DFT results

- Ba2Ag4Bi3Sb (P-4m2), neutral Ba vacancy, 30-atom cell, from the pure elements: r2SCAN+SOC (remark: doubtful: it includes the strain energy of another functional's geometry) formation enthalpy 3.80 eV
- Cu2Ag2TeO6 (C2/m, no. 12): r2SCAN (remark: not the ground state) magnetic moment per atom 0.18 μ_B/atom
- HgCd3Se4 (Pmn21, no. 31): HSE06 calculated min. direct gap 1.094 eV
- antiperovskite tetramanganese nitride (Pm-3m, no. 221), Ag-for-Mn substitution (Ag_Mn) (12-fold site), 1 out of 32: r2SCAN+rVV10 ΔE_sub -0.54 eV
- BiLa2O5 (P1, no. 1): PBEsol0 calculated widest gap in the density of states around EF 2.780 eV, calculated energy gap between occupied and unoccupied states 2.780 eV
- Hg3CdS3Se (P1, no. 1): HSE06 calculated E_gap 0.66 eV
- W3Se2Te4 (P3m1, no. 156), As-for-Se substitution (As_Se) (site 2 of 2), 1 out of 8: BEEF-vdW (remark: doubtful) cell spin magnetic moment 0.245 μB, largest atomic spin magnetic moment 0.037 μB
- Ruddlesden-Popper Ni2K3F7, Cs-for-K substitution (Cs_K) (9-fold site), 1 out of 6: PBEsol (remark: not the ground state) cell spin magnetic moment 8 μB, largest atomic spin magnetic moment 1.701 μB
- AlInCu2S4 (I-42m, no. 121), (100) slab, t_film = 13.5 Å: r2SCAN surface energy per unit area 0.95 J/m2
- Pd2PtRu3Si3 (Pm, no. 6), neutral vacancy on the Pt sublattice (V_Pt), 36-atom supercell, referenced to the pure elements: MS0 (remark: doubtful: it includes the strain energy of another functional's geometry) formation enthalpy 2.02 eV
- Ca4Ga2Al (R-3m), (10-11) surface, 13.1 Å film: r2SCAN surface energy per unit area 0.87 J/m2
- AuPSe4 (P-1, no. 2), Ge-for-P substitution (Ge_P), 1 out of 6: rVV10 ΔE_sub 0.06 eV
- ZnPd6La2 (P-3m1, no. 164): PBEsol DOS near EF (about ±0.4 eV) 0.265 states/eV per atom
- HfCo2CSi (Cmcm, no. 63), neutral O at an interstitial site (O_i), 30-atom supercell, referenced to the pure elements: HSE06 (remark: doubtful: it includes the strain energy of another functional's geometry) formation enthalpy 0.52 eV
- SnAlLiSe4 (Imma, no. 74): vdW-DF-cx (remark: doubtful: it includes the strain energy of another functional's geometry) heat of formation -0.75 eV/atom
- MgSc2In (Pmmm): vdW-DF-cx DOS near EF (about ±0.2 eV) 0.971 states/eV per atom, mean magnitude of the group velocity on the Fermi surface 2.509 10⁵ m/s
- InGa3Te4 (P63mc), Al substituting for Ga (site 3 of 3), 1 in 18: DD-r2SCANH calculated widest gap in the density of states around EF 1.089 eV, calculated energy gap between occupied and unoccupied states 1.089 eV
- FeCr3B2 (Fmm2, no. 42): MACE-MPA-0 (machine-learned potential) mean atomic volume 9.2 Å3/atom
- hexagonal gallium monotelluride, S-for-Te substitution (S_Te), 1 out of 16: r2SCAN+rVV10 (remark: doubtful: it includes the strain energy of another functional's geometry) ΔE_sub -0.47 eV
- GaAuSc (P31m, no. 157): OFR2 DOS near EF (about ±0.4 eV) 0.324 states/eV per atom
- PtSr2H6 (Cmce, no. 64), neutral native H interstitial (H_i), 36-atom simulation cell: LDA (remark: doubtful) cell spin magnetic moment 0.120 μB, largest atomic spin magnetic moment 0.028 μB
- CrPO5 (Cc, no. 9), W-for-Cr substitution (W_Cr), 1 out of 4: r2SCAN+rVV10 cell spin magnetic moment 4 μB, largest atomic spin magnetic moment 1.598 μB
- NaLi3B4C4 (P-6m2): GAM heat of formation 0.03 eV/atom
- In4NAs2Sb (R3m), neutral In-on-As antisite (site 1 of 2), 32-atom cell, from the pure elements: r2SCAN formation enthalpy 2.01 eV
- WTaSSe3 (Cm, no. 8), Br-for-Se substitution (Br_Se) (site 1 of 6), 1 out of 12: r2SCAN (remark: doubtful: it includes the strain energy of another functional's geometry) ΔE_sub -0.50 eV
- Al2In4N3P3 (Cm, no. 8): PBEsol DOS near EF (about ±0.4 eV) 0.109 states/eV per atom
- ZrTa4C5 (I4/mmm), neutral Ta vacancy (site 1 of 2), 50-atom cell: PBEsol DOS near EF (about ±0.4 eV) 0.274 states/eV per atom
- gold(III) phosphate (C2/c, no. 15), Ge-for-Au substitution (Ge_Au), 1 out of 6: PBEsol cell spin magnetic moment 1 μB, largest atomic spin magnetic moment 0.480 μB
- Nb6Mo5Al (Immm), (001) surface, 20.3 Å film: PBEsol work function Φ 4.81 eV
- Al4InAs2Sb3 (Cm, no. 8), (010) slab, t_film = 4.3 Å: PBEsol ionization potential (IP) 5.22 eV
- Al3TaTi2 (Cmmm, no. 65), (010) slab, t_film = 17.8 Å: LDA DOS near EF (about ±0.2 eV) 0.758 states/eV per atom
- CN (Pnnm): PBEsol mean atomic volume 6.1 Å3/atom